Relaxed structures from a DFT study of the reaction O-H* + In(acac)3 → O-In(acac)2* + Hacac (first ligand exchange) on α-cristobalite SiO2(101) with 4.9 single silanols per nm²

They can include metastable forms, forms that only their symmetry keeps from distorting, and reference structures, such as a clean host or a free molecule. Many lattices were held, and may come from another functional. Learned potentials proposed many of the starting structures, and made any amorphous part.

A slab (15 C, 37 H, 1 In, 70 O and 32 Si atoms), relaxed in r2SCAN+rVV10 with the first 40 atoms held:
155
Lattice="12.8567 0 0 -2.0524 12.6918 0 0 0 27.5" pbc="T T F"
H 7.08 2.814 6
H 3.353 5.987 6
H -0.375 9.16 6
H 8.755 12.333 6
H 1.73 0.184 6.474
H 10.859 3.357 6.474
H 7.132 6.53 6.474
H 3.405 9.703 6.474
O 5.86 1.102 7.332
O 2.133 4.275 7.332
O 11.262 7.448 7.332
O 7.535 10.621 7.332
Si 6.589 2.542 7.355
Si 2.862 5.715 7.355
Si -0.866 8.888 7.355
Si 8.264 12.061 7.355
Si 2.254 0.295 7.843
O 9.267 0.518 7.773
Si 11.383 3.467 7.843
O 5.539 3.691 7.773
Si 7.656 6.64 7.843
O 1.812 6.864 7.773
Si 3.929 9.813 7.843
O 10.941 10.037 7.773
O 0 2.816 7.898
O 9.129 5.989 7.898
O 5.402 9.162 7.898
O 1.675 12.335 7.898
Si 5.232 0.017 8.345
O 2.383 1.84 8.29
Si 1.505 3.19 8.345
O 11.512 5.013 8.29
Si 10.634 6.363 8.345
O 7.785 8.186 8.29
Si 6.907 9.536 8.345
O 4.058 11.358 8.29
O 7.806 2.577 8.414
O 4.078 5.75 8.414
O 0.351 8.923 8.414
O 9.481 12.096 8.414
Si 1.651 8.057 8.848
Si 9.109 1.72 8.852
O 10.408 2.679 8.864
Si 5.377 4.894 8.851
O 6.68 5.848 8.865
O 2.947 9.024 8.864
Si 10.782 11.241 8.853
O -0.77 12.194 8.865
O 1.535 3.897 9.783
O 10.626 7.004 9.831
O 6.939 10.192 9.814
O 5.201 0.592 9.865
O 1.473 7.397 10.309
O 8.944 1.143 10.352
O 5.186 4.318 10.351
O 10.602 10.699 10.365
O 0.099 2.222 11.165
Si 0.833 3.668 11.204
O 5.358 8.661 11.248
Si 6.233 10.027 11.249
O 9.106 5.455 11.308
Si 9.952 6.835 11.287
Si 4.589 0.508 11.36
O -0.231 4.841 11.514
O 5.283 11.3 11.529
O 1.632 11.869 11.542
O 3.659 1.802 11.632
O 8.991 8.092 11.608
Si 1.927 7.695 11.838
Si 9.415 1.428 11.878
Si 5.654 4.61 11.874
Si 11.052 10.95 11.901
O 2.012 9.298 11.994
O 5.815 6.193 12.149
O 3.402 7.11 12.139
O 10.897 0.852 12.167
O 9.507 3.008 12.179
O 7.091 3.943 12.172
O -0.37 10.286 12.208
Si 12.454 1.225 12.346
O 1.994 3.765 12.317
Si 4.947 7.538 12.343
O -1.648 12.521 12.258
Si 8.636 4.35 12.401
O 11.117 6.809 12.413
O 7.373 10 12.389
Si 1.192 10.606 12.44
O 5.78 0.499 12.462
Si 3.308 2.929 12.747
Si -0.411 5.934 12.701
O 0.853 6.94 12.787
Si 8.726 9.199 12.768
Si 5.072 12.331 12.765
O 8.373 0.674 12.856
O 4.567 3.945 12.876
O 9.956 10.244 12.852
O -0.12 1.985 13.764
O 5.343 8.073 13.831
O 8.817 4.913 13.912
O 1.565 10.822 14.027
H 0.795 1.933 14.097
H -0.43 4.218 14.135
O -0.664 5.158 14.113
H 5.077 8.971 14.072
O 4.993 11.462 14.121
O 2.853 2.287 14.156
H 9.714 5.144 14.187
O 8.564 8.531 14.238
H 7.711 8.102 14.387
H 2.041 9.934 14.369
H 2.991 6.129 14.571
H 3.455 1.689 14.661
O 2.432 8.605 14.677
H 9.43 12.114 14.694
H 4.285 11.473 14.794
H 6.497 1.963 14.897
H 5.31 3.182 15.302
H -0.223 7.457 15.422
C 2.882 6.493 15.595
C 2.991 7.992 15.618
O 4.311 0.746 15.657
C 5.964 2.418 15.737
H 10.16 9.739 15.729
C 9.84 12.31 15.691
H 12.014 0.692 15.814
C -1.706 11.6 15.849
H 1.872 6.218 15.922
H 10.928 7.603 15.912
C 11.119 10.202 15.927
O -0.655 12.339 15.885
In 1.312 11.572 16.136
H 3.606 6.007 16.249
C -0.904 7.864 16.177
C -0.686 9.342 16.241
O 3.352 10.884 16.182
C 5.133 1.383 16.425
H 6.677 2.897 16.406
H 9.114 11.919 16.409
O 0.495 9.697 16.604
C 3.738 8.592 16.67
C 3.94 9.943 16.86
H -0.629 7.402 17.13
H 4.264 7.917 17.334
H 5.689 11.031 17.351
C 5.253 1.186 17.798
C 4.94 10.422 17.869
O 1.542 12.204 18.179
H 5.98 1.802 18.311
H 5.437 9.605 18.391
C 4.472 0.329 18.596
H 4.449 11.079 18.593
C 4.645 0.372 20.088
H 5.491 0.984 20.399
H 3.731 0.775 20.534
H 2.705 12.045 20.467

A slab (15 C, 37 H, 1 In, 70 O and 32 Si atoms), relaxed in r2SCAN+rVV10 with the first 40 atoms held:
155
Lattice="12.8567 0 0 -2.0524 12.6918 0 0 0 27.5" pbc="T T F"
H 7.08 2.814 6
H 3.353 5.987 6
H -0.375 9.16 6
H 8.755 12.333 6
H 1.73 0.184 6.474
H 10.859 3.357 6.474
H 7.132 6.53 6.474
H 3.405 9.703 6.474
O 5.86 1.102 7.332
O 2.133 4.275 7.332
O 11.262 7.448 7.332
O 7.535 10.621 7.332
Si 6.589 2.542 7.355
Si 2.862 5.715 7.355
Si -0.866 8.888 7.355
Si 8.264 12.061 7.355
Si 2.254 0.295 7.843
O 9.267 0.518 7.773
Si 11.383 3.467 7.843
O 5.539 3.691 7.773
Si 7.656 6.64 7.843
O 1.812 6.864 7.773
Si 3.929 9.813 7.843
O 10.941 10.037 7.773
O 0 2.816 7.898
O 9.129 5.989 7.898
O 5.402 9.162 7.898
O 1.675 12.335 7.898
Si 5.232 0.017 8.345
O 2.383 1.84 8.29
Si 1.505 3.19 8.345
O 11.512 5.013 8.29
Si 10.634 6.363 8.345
O 7.785 8.186 8.29
Si 6.907 9.536 8.345
O 4.058 11.358 8.29
O 7.806 2.577 8.414
O 4.078 5.75 8.414
O 0.351 8.923 8.414
O 9.481 12.096 8.414
Si 5.377 4.894 8.85
Si 9.107 1.719 8.852
O 10.407 2.677 8.866
O 6.681 5.848 8.866
Si 1.651 8.064 8.851
O 2.954 9.02 8.865
Si 10.782 11.24 8.854
O -0.773 12.196 8.865
O 5.218 0.631 9.842
O 1.545 3.86 9.805
O 10.636 6.987 9.838
O 6.937 10.181 9.82
O 5.179 4.323 10.35
O 1.455 7.457 10.332
O 8.931 1.136 10.351
O 10.592 10.685 10.359
O 0.111 2.152 11.172
Si 0.852 3.593 11.226
O 5.413 8.58 11.243
Si 4.58 0.428 11.314
O 9.142 5.379 11.289
Si 9.969 6.773 11.291
Si 6.253 9.969 11.258
O 1.724 11.724 11.373
O -0.216 4.762 11.54
O 3.6 1.676 11.642
O 8.987 8.01 11.628
O 5.268 11.206 11.576
Si 9.418 1.374 11.877
Si 5.655 4.555 11.878
Si 1.927 7.684 11.867
Si 11.089 10.886 11.89
O 10.899 0.783 12.134
O 7.102 3.895 12.139
O 3.404 7.056 12.1
O -0.324 10.231 12.137
O 9.512 2.946 12.228
O 5.799 6.126 12.236
O 2.047 9.248 12.205
Si 12.454 1.15 12.343
Si 4.94 7.488 12.345
O -1.64 12.454 12.286
O 5.782 0.477 12.404
O 1.998 3.657 12.362
Si 8.643 4.298 12.392
O 11.129 6.734 12.423
O 7.401 9.95 12.393
Si 1.221 10.625 12.478
Si -0.392 5.868 12.714
Si 3.321 2.815 12.76
O 0.869 6.87 12.789
Si 8.752 9.139 12.771
O 10.001 10.156 12.842
Si 5.05 12.303 12.751
O 8.388 0.593 12.852
O 4.585 3.832 12.857
O -0.159 1.91 13.772
O 5.265 8.072 13.838
O 8.793 4.896 13.896
O 1.498 11.146 13.945
H 5.088 9.008 14.003
H -0.444 4.146 14.133
O -0.619 5.099 14.137
H 0.713 1.768 14.178
O 2.952 2.19 14.206
H 9.682 5.143 14.179
O 8.575 8.481 14.247
O 4.869 11.542 14.18
H 7.732 8.031 14.384
H 3.958 11.478 14.501
H 3.575 1.555 14.62
H 3.555 5.745 14.609
H 9.308 12.141 14.687
O 2.423 8.116 14.834
H 2.49 9.082 15.086
H 5.644 2.793 15.165
H 6.897 1.57 15.261
H 1.982 5.62 15.367
C 3.009 5.961 15.534
H -0.413 7.306 15.529
O 4.469 0.525 15.628
C 9.666 12.261 15.716
C 3.01 7.422 15.771
H 9.955 9.697 15.822
H 11.831 0.632 15.917
C 6.169 2.13 15.859
H 10.709 7.553 15.867
In 1.155 11.484 15.936
C 10.975 11.544 15.871
O -0.829 12.278 15.881
C 10.929 10.146 15.967
C -1.135 7.791 16.192
C -0.872 9.264 16.196
O 3.054 10.201 16.155
H 3.46 5.413 16.359
O 0.346 9.593 16.436
H 8.907 11.821 16.366
C 5.206 1.162 16.469
H 6.7 2.722 16.604
C 3.576 8.036 16.879
C 3.553 9.432 17.045
H -0.963 7.384 17.194
H 4.049 7.418 17.63
C 5.139 1.002 17.853
H 4.629 10.98 18.033
O 1.388 12.022 18.017
C 4.115 10.05 18.283
C 4.247 0.161 18.541
H 5.795 1.621 18.452
H 4.784 9.374 18.815
H 3.278 10.304 18.943
C 4.197 0.235 20.041
H 3.235 0.667 20.332
H 4.999 0.841 20.461
H 2.177 11.92 20.463

A slab (15 C, 37 H, 1 In, 70 O and 32 Si atoms), relaxed in r2SCAN+rVV10 with the first 40 atoms held:
155
Lattice="12.8567 0 0 -2.0524 12.6918 0 0 0 27.5" pbc="T T F"
H 7.08 2.814 6
H 3.353 5.987 6
H -0.375 9.16 6
H 8.755 12.333 6
H 1.73 0.184 6.474
H 10.859 3.357 6.474
H 7.132 6.53 6.474
H 3.405 9.703 6.474
O 5.86 1.102 7.332
O 2.133 4.275 7.332
O 11.262 7.448 7.332
O 7.535 10.621 7.332
Si 6.589 2.542 7.355
Si 2.862 5.715 7.355
Si -0.866 8.888 7.355
Si 8.264 12.061 7.355
Si 2.254 0.295 7.843
O 9.267 0.518 7.773
Si 11.383 3.467 7.843
O 5.539 3.691 7.773
Si 7.656 6.64 7.843
O 1.812 6.864 7.773
Si 3.929 9.813 7.843
O 10.941 10.037 7.773
O 0 2.816 7.898
O 9.129 5.989 7.898
O 5.402 9.162 7.898
O 1.675 12.335 7.898
Si 5.232 0.017 8.345
O 2.383 1.84 8.29
Si 1.505 3.19 8.345
O 11.512 5.013 8.29
Si 10.634 6.363 8.345
O 7.785 8.186 8.29
Si 6.907 9.536 8.345
O 4.058 11.358 8.29
O 7.806 2.577 8.414
O 4.078 5.75 8.414
O 0.351 8.923 8.414
O 9.481 12.096 8.414
Si 1.65 8.067 8.848
Si 10.778 11.239 8.846
Si 9.107 1.719 8.85
O 10.408 2.677 8.864
Si 5.376 4.892 8.856
O 6.681 5.846 8.867
O 2.956 9.018 8.868
O -0.772 12.19 8.867
O 5.256 0.643 9.833
O 1.557 3.843 9.817
O 10.646 6.988 9.835
O 6.93 10.16 9.833
O 8.933 1.127 10.343
O 1.433 7.488 10.341
O 10.553 10.661 10.335
O 5.171 4.33 10.36
O 0.151 2.109 11.178
Si 4.644 0.359 11.297
Si 0.901 3.543 11.253
O 9.222 5.321 11.282
Si 10.013 6.735 11.297
O 5.528 8.47 11.279
Si 6.314 9.89 11.296
O 1.839 11.618 11.272
O -0.15 4.713 11.61
O 3.595 1.533 11.665
O 9.011 7.941 11.673
O 5.28 11.071 11.673
Si -1.741 10.841 11.84
Si 9.444 1.328 11.866
Si 5.667 4.491 11.894
Si 1.951 7.641 11.863
O 3.43 7.019 12.027
O -0.274 10.188 11.961
O 10.928 0.728 12.084
O 7.14 3.861 12.084
O -1.595 12.404 12.239
Si 12.476 1.09 12.328
O 9.538 2.892 12.255
O 5.782 6.04 12.343
O 2.074 9.188 12.325
O 5.834 0.411 12.392
O 2.058 3.557 12.382
Si 8.677 4.255 12.379
O 11.198 6.724 12.398
Si 4.956 7.425 12.382
O 7.488 9.913 12.402
Si 1.243 10.579 12.367
O 8.425 0.524 12.825
Si 3.36 2.682 12.78
O 4.64 3.674 12.848
Si -0.353 5.843 12.754
O 0.931 6.827 12.822
Si 8.826 9.093 12.805
O 10.1 10.085 12.841
Si 5.089 12.226 12.791
O -0.161 1.808 13.78
O 1.344 11.287 13.813
O 8.793 4.876 13.876
O 5.161 8.04 13.875
H 4.983 8.976 14.039
H 0.748 1.785 14.12
O 2.98 2.032 14.222
H 6.3 2.178 14.209
O -0.653 5.129 14.186
H 9.677 5.107 14.189
O 4.872 11.498 14.219
H -0.423 4.194 14.255
O 8.691 8.481 14.299
H 3.356 1.185 14.499
H 7.895 7.966 14.471
H 2.139 8.202 14.622
H 1.714 10.803 14.586
H -1.087 11.918 14.686
H 4.376 12.01 14.89
H 7.725 1.66 15.098
C 6.806 2.252 15.176
H 7.073 3.291 15.361
C 2.409 7.953 15.647
H 10.585 10.971 15.626
H 3.044 7.068 15.66
C -1.529 11.767 15.674
H 0.03 0.014 15.948
O 5.515 0.476 16.028
O 2.508 10.275 16.03
C 5.945 1.672 16.249
H 1.47 7.73 16.168
C 3.04 9.136 16.305
C -0.425 11.488 16.642
O 0.539 12.329 16.624
H 4.538 7.957 17.218
C 4.127 8.957 17.162
C 5.68 2.433 17.39
H 6.074 3.441 17.387
H -1.403 9.75 17.357
C -0.525 10.371 17.487
In 2.457 11.911 17.47
C 4.767 9.953 17.92
O 4.373 11.156 18.059
H 6.815 10.304 18.335
C 4.992 2.038 18.546
H 6.357 8.588 18.473
C 0.362 10.001 18.505
C 6.03 9.611 18.652
O 4.502 0.885 18.778
O 1.449 10.598 18.815
H -0.919 8.359 19.116
H 0.832 8.042 19.173
C 0.054 8.793 19.341
H 5.275 3.99 19.45
C 4.796 3.033 19.653
H 5.881 9.769 19.724
H 3.723 3.185 19.8
H 0.104 9.066 20.398
H 5.187 2.612 20.583

A slab (15 C, 37 H, 1 In, 70 O and 32 Si atoms), relaxed in r2SCAN+rVV10 with the first 40 atoms held:
155
Lattice="12.8567 0 0 -2.0524 12.6918 0 0 0 27.5" pbc="T T F"
H 7.08 2.814 6
H 3.353 5.987 6
H -0.375 9.16 6
H 8.755 12.333 6
H 1.73 0.184 6.474
H 10.859 3.357 6.474
H 7.132 6.53 6.474
H 3.405 9.703 6.474
O 5.86 1.102 7.332
O 2.133 4.275 7.332
O 11.262 7.448 7.332
O 7.535 10.621 7.332
Si 6.589 2.542 7.355
Si 2.862 5.715 7.355
Si -0.866 8.888 7.355
Si 8.264 12.061 7.355
Si 2.254 0.295 7.843
O 9.267 0.518 7.773
Si 11.383 3.467 7.843
O 5.539 3.691 7.773
Si 7.656 6.64 7.843
O 1.812 6.864 7.773
Si 3.929 9.813 7.843
O 10.941 10.037 7.773
O 0 2.816 7.898
O 9.129 5.989 7.898
O 5.402 9.162 7.898
O 1.675 12.335 7.898
Si 5.232 0.017 8.345
O 2.383 1.84 8.29
Si 1.505 3.19 8.345
O 11.512 5.013 8.29
Si 10.634 6.363 8.345
O 7.785 8.186 8.29
Si 6.907 9.536 8.345
O 4.058 11.358 8.29
O 7.806 2.577 8.414
O 4.078 5.75 8.414
O 0.351 8.923 8.414
O 9.481 12.096 8.414
Si 1.649 8.066 8.849
Si 10.778 11.239 8.847
Si 9.108 1.719 8.85
O 10.408 2.677 8.865
Si 5.376 4.892 8.856
O 6.682 5.845 8.867
O 2.955 9.018 8.868
O -0.772 12.19 8.867
O 5.253 0.642 9.833
O 1.558 3.845 9.816
O 10.648 6.988 9.835
O 6.93 10.159 9.834
O 8.935 1.128 10.343
O 1.433 7.489 10.342
O 10.551 10.664 10.336
O 5.173 4.329 10.36
O 0.16 2.105 11.177
Si 4.647 0.359 11.301
Si 0.905 3.541 11.253
O 9.23 5.316 11.279
Si 10.017 6.732 11.297
O 5.531 8.469 11.285
Si 6.316 9.889 11.298
O 1.847 11.616 11.283
O -0.15 4.708 11.612
O 3.596 1.531 11.673
O 9.011 7.934 11.677
O 5.284 11.07 11.676
Si -1.737 10.839 11.84
Si 9.451 1.326 11.866
Si 5.672 4.489 11.893
Si 1.953 7.639 11.864
O 3.431 7.018 12.027
O -0.271 10.184 11.953
O 10.935 0.727 12.082
O 7.147 3.86 12.079
O -1.59 12.4 12.246
Si 12.484 1.089 12.328
O 9.544 2.889 12.259
O 5.785 6.038 12.343
O 2.076 9.185 12.331
O 5.842 0.417 12.388
O 2.063 3.56 12.381
Si 8.683 4.252 12.377
O 11.2 6.721 12.4
Si 4.956 7.422 12.385
O 7.495 9.912 12.4
Si 1.243 10.576 12.373
O 8.434 0.52 12.826
Si 3.364 2.686 12.783
O 4.649 3.67 12.848
Si -0.35 5.839 12.755
O 0.933 6.824 12.822
Si 8.831 9.091 12.805
O 10.106 10.081 12.842
Si 5.093 12.228 12.791
O -0.154 1.81 13.779
O 1.324 11.28 13.821
O 8.797 4.877 13.873
O 5.154 8.029 13.882
H 0.755 1.787 14.118
H 4.979 8.964 14.05
O 2.976 2.046 14.227
H 6.313 2.172 14.211
O -0.649 5.127 14.188
H 9.683 5.106 14.184
O 4.869 11.503 14.22
H -0.415 4.193 14.258
O 8.692 8.481 14.3
H 3.378 1.222 14.535
H 7.915 7.934 14.458
H 2.098 8.263 14.609
H 1.696 10.815 14.604
H -1.078 11.966 14.749
H 4.375 12.018 14.889
H 7.768 1.688 15.068
C 6.841 2.265 15.163
H 7.1 3.309 15.333
C 2.332 8.004 15.641
H 2.938 7.099 15.665
H 10.58 11.076 15.726
C -1.519 11.859 15.743
H 0.057 0.122 15.987
O 5.529 0.512 16.036
H 1.373 7.81 16.137
O 2.472 10.316 16.056
C 6.02 1.683 16.265
C 2.985 9.164 16.316
C -0.42 11.589 16.719
O 0.567 12.404 16.664
H 4.454 7.944 17.219
C 4.07 8.955 17.168
C 5.855 2.418 17.442
H 6.305 3.402 17.449
H -1.45 9.92 17.517
In 2.483 11.954 17.494
C -0.547 10.511 17.609
C 4.743 9.931 17.921
O 4.387 11.147 18.057
H 6.824 10.16 18.239
H 6.254 8.5 18.53
C 5.202 2.025 18.619
C 6.005 9.555 18.639
C 0.34 10.148 18.629
O 4.637 0.902 18.83
O 1.461 10.705 18.889
H -0.981 8.563 19.302
H 0.766 8.239 19.458
C -0.013 9.004 19.535
H 5.647 3.924 19.567
H 5.909 9.809 19.698
C 5.14 2.983 19.772
H 4.091 3.177 20.013
H -0.007 9.355 20.57
H 5.585 2.509 20.652

A slab (15 C, 37 H, 1 In, 70 O and 32 Si atoms), relaxed in r2SCAN+rVV10 with the first 40 atoms held:
155
Lattice="12.8567 0 0 -2.0524 12.6918 0 0 0 27.5" pbc="T T F"
H 7.08 2.814 6
H 3.353 5.987 6
H -0.375 9.16 6
H 8.755 12.333 6
H 1.73 0.184 6.474
H 10.859 3.357 6.474
H 7.132 6.53 6.474
H 3.405 9.703 6.474
O 5.86 1.102 7.332
O 2.133 4.275 7.332
O 11.262 7.448 7.332
O 7.535 10.621 7.332
Si 6.589 2.542 7.355
Si 2.862 5.715 7.355
Si -0.866 8.888 7.355
Si 8.264 12.061 7.355
Si 2.254 0.295 7.843
O 9.267 0.518 7.773
Si 11.383 3.467 7.843
O 5.539 3.691 7.773
Si 7.656 6.64 7.843
O 1.812 6.864 7.773
Si 3.929 9.813 7.843
O 10.941 10.037 7.773
O 0 2.816 7.898
O 9.129 5.989 7.898
O 5.402 9.162 7.898
O 1.675 12.335 7.898
Si 5.232 0.017 8.345
O 2.383 1.84 8.29
Si 1.505 3.19 8.345
O 11.512 5.013 8.29
Si 10.634 6.363 8.345
O 7.785 8.186 8.29
Si 6.907 9.536 8.345
O 4.058 11.358 8.29
O 7.806 2.577 8.414
O 4.078 5.75 8.414
O 0.351 8.923 8.414
O 9.481 12.096 8.414
Si 5.379 4.892 8.85
Si 10.775 11.238 8.846
Si 9.109 1.721 8.85
O 10.409 2.679 8.864
O 6.681 5.849 8.866
Si 1.65 8.065 8.851
O 2.954 9.019 8.867
O -0.773 12.187 8.868
O 5.247 0.628 9.843
O 1.544 3.833 9.823
O 10.677 7.01 9.821
O 6.915 10.164 9.835
O 5.197 4.301 10.343
O 1.449 7.479 10.344
O 10.508 10.657 10.327
O 8.948 1.148 10.351
O 0.154 2.106 11.223
O 9.229 5.316 11.2
Si 4.614 0.375 11.31
Si 0.899 3.545 11.267
Si 10.011 6.734 11.257
O 5.483 8.52 11.293
Si 6.282 9.93 11.3
O 1.772 11.653 11.284
O -0.154 4.722 11.616
O 8.982 7.923 11.612
O 3.608 1.59 11.666
O 5.29 11.143 11.675
Si 11.071 10.813 11.833
Si 9.452 1.357 11.877
Si 5.69 4.52 11.868
Si 1.939 7.659 11.876
O -0.322 10.15 11.914
O 10.924 0.744 12.121
O 7.165 3.905 12.112
O 3.411 7.037 12.095
O 5.809 6.085 12.235
O 9.563 2.925 12.263
Si 8.711 4.29 12.347
O 2.048 9.215 12.3
O -1.628 12.367 12.252
O 5.786 0.394 12.427
Si 12.482 1.075 12.363
O 2.056 3.583 12.394
O 11.167 6.729 12.39
Si 4.946 7.444 12.382
O 7.464 9.915 12.407
Si 1.176 10.583 12.353
Si -0.372 5.861 12.746
O 8.405 0.594 12.833
Si 3.38 2.738 12.791
O 4.656 3.739 12.836
O 0.902 6.853 12.829
Si 8.781 9.048 12.762
O 10.057 10.04 12.833
Si 5.085 12.279 12.82
O -0.129 1.754 13.827
O 8.923 5.002 13.808
O 1.185 11.254 13.812
O 5.067 8.043 13.886
H 9.837 4.983 14.132
H 0.779 1.702 14.168
O 3.029 2.122 14.244
H 6.22 2.428 14.234
O -0.72 5.156 14.178
H 8.667 7.378 14.234
O 8.507 8.33 14.197
H 5.913 8.414 14.162
H -0.353 4.275 14.325
O 4.997 11.655 14.304
H 2.497 8.387 14.589
H 1.684 10.879 14.574
H 3.667 1.57 14.729
H 4.14 11.492 14.721
H -1.219 11.736 14.752
H 7.605 1.733 15.06
C 6.764 2.428 15.178
H 7.163 3.422 15.38
C 2.54 8.28 15.673
H 10.549 10.769 15.782
C -1.618 11.612 15.762
H 3.07 7.363 15.922
O 2.665 10.63 15.9
O 5.078 0.976 15.957
H 1.504 8.224 16.03
H 10.701 12.534 16.005
C 5.901 1.913 16.28
C 3.175 9.491 16.265
C -0.461 11.448 16.694
O 0.385 12.406 16.681
C 4.241 9.385 17.147
H 4.658 8.397 17.299
H -1.174 9.574 17.389
In 2.376 12.217 17.399
C -0.38 10.301 17.502
C 6.042 2.451 17.564
H 6.747 3.267 17.666
C 4.85 10.458 17.83
O 4.406 11.648 17.877
H 6.88 10.913 18.221
H 6.488 9.194 18.475
C 0.585 10.036 18.481
C 6.123 10.213 18.585
C 5.348 2.071 18.72
O 4.527 1.097 18.818
O 1.598 10.767 18.757
H -0.428 8.213 19.081
H 1.354 8.175 19.151
C 0.465 8.793 19.313
H 5.964 10.437 19.644
H 6.235 3.687 19.861
C 5.549 2.851 19.986
H 4.58 3.219 20.333
H 0.462 9.069 20.371
H 5.928 2.178 20.76

A slab (15 C, 37 H, 1 In, 70 O and 32 Si atoms), relaxed in r2SCAN+rVV10 with the first 40 atoms held:
155
Lattice="12.8567 0 0 -2.0524 12.6918 0 0 0 27.5" pbc="T T F"
H 7.08 2.814 6
H 3.353 5.987 6
H -0.375 9.16 6
H 8.755 12.333 6
H 1.73 0.184 6.474
H 10.859 3.357 6.474
H 7.132 6.53 6.474
H 3.405 9.703 6.474
O 5.86 1.102 7.332
O 2.133 4.275 7.332
O 11.262 7.448 7.332
O 7.535 10.621 7.332
Si 6.589 2.542 7.355
Si 2.862 5.715 7.355
Si -0.866 8.888 7.355
Si 8.264 12.061 7.355
Si 2.254 0.294 7.843
O 9.266 0.518 7.774
Si 11.383 3.467 7.843
O 5.539 3.691 7.774
Si 7.656 6.64 7.843
O 1.812 6.864 7.774
Si 3.929 9.813 7.843
O 10.942 10.037 7.774
O 0 2.816 7.898
O 9.129 5.989 7.898
O 5.402 9.162 7.898
O 1.675 12.335 7.898
Si 5.232 0.017 8.345
O 2.383 1.84 8.29
Si 1.505 3.19 8.345
O 11.512 5.013 8.29
Si 10.634 6.363 8.345
O 7.785 8.186 8.29
Si 6.907 9.536 8.345
O 4.058 11.358 8.29
O 7.806 2.577 8.414
O 4.078 5.75 8.414
O 0.351 8.923 8.414
O 9.48 12.096 8.414
Si 10.778 11.24 8.845
Si 9.107 1.719 8.853
O 10.408 2.676 8.865
Si 5.376 4.892 8.858
O 6.681 5.846 8.868
Si 1.648 8.069 8.854
O 2.958 9.015 8.869
O -0.772 12.19 8.868
O 5.29 0.648 9.825
O 1.547 3.834 9.823
O 10.649 6.989 9.833
O 6.94 10.144 9.84
O 8.932 1.133 10.348
O 10.545 10.665 10.334
O 5.17 4.331 10.362
O 1.41 7.535 10.361
O 0.107 2.134 11.205
O 1.84 11.623 11.229
Si 4.647 0.364 11.271
Si 0.886 3.552 11.261
O 9.201 5.341 11.286
Si 10.001 6.749 11.289
O 5.51 8.49 11.309
Si 6.31 9.901 11.303
O 3.591 1.548 11.585
O -0.139 4.745 11.617
O 9.002 7.964 11.644
O 5.301 11.115 11.635
Si -1.755 10.859 11.837
Si 9.424 1.347 11.877
Si 5.648 4.497 11.902
Si 1.925 7.687 11.888
O 3.397 7.05 12.015
O -0.287 10.208 11.964
O 10.901 0.735 12.117
O 7.126 3.881 12.11
O 9.53 2.915 12.249
O -1.614 12.419 12.238
Si 12.45 1.099 12.35
O 5.743 6.048 12.347
O 5.805 0.408 12.398
O 2.044 3.543 12.392
Si 8.665 4.272 12.387
O 11.181 6.747 12.397
Si 4.919 7.437 12.396
O 2.041 9.228 12.384
O 7.478 9.919 12.422
Si 1.226 10.631 12.357
Si 3.355 2.658 12.74
O 8.387 0.571 12.837
O 4.622 3.662 12.843
Si -0.367 5.871 12.758
O 0.907 6.867 12.847
Si 8.824 9.097 12.795
O 10.09 10.1 12.842
Si 5.079 12.237 12.782
O 1.33 11.455 13.747
O -0.172 1.789 13.814
O 8.8 4.896 13.883
O 5.098 8.023 13.899
H 0.742 1.753 14.134
O 3.023 1.893 14.141
H 4.803 8.92 14.105
H 3.281 0.957 14.186
H 9.696 5.079 14.194
O -0.691 5.159 14.187
O 4.884 11.468 14.185
H -0.418 4.238 14.281
O 8.73 8.447 14.277
H 6.173 2.004 14.372
H 8.012 7.822 14.425
H 0.159 8.598 14.512
H 1.317 10.989 14.618
H -0.968 9.907 14.864
H 4.34 11.913 14.878
C -0.471 9.032 15.295
C 6.461 2.026 15.429
H 7.435 1.531 15.505
H 6.588 9.987 15.455
H -1.232 8.306 15.578
H 6.55 3.068 15.733
O 5.398 0.002 16.029
C 5.448 1.276 16.234
O 1.299 10.323 16.167
H 6.14 8.533 16.341
C 0.386 9.454 16.445
C 6.502 9.555 16.459
H 7.49 9.564 16.918
O 4.274 10.088 16.98
C 4.605 1.966 17.104
H 4.725 3.041 17.141
C 5.5 10.362 17.223
In 2.629 11.313 17.563
C 0.158 8.901 17.705
C 3.541 1.419 17.838
H -0.639 8.172 17.768
O 3.262 0.179 17.94
C 5.966 11.345 18.111
H 1.588 2.152 18.229
H 7.042 11.447 18.185
H 2.856 3.39 18.423
C 2.61 2.34 18.57
C 0.849 9.184 18.893
C 5.201 12.169 18.944
O 1.803 10.015 19.03
O 3.926 12.197 19.012
H 7.648 1.448 19.634
H 2.638 2.1 19.637
H 9.038 0.346 19.823
C 7.953 0.425 19.876
H -0.348 7.751 20
C 0.459 8.467 20.152
H 1.336 7.954 20.555
H 7.619 0.229 20.899
H 0.156 9.207 20.898
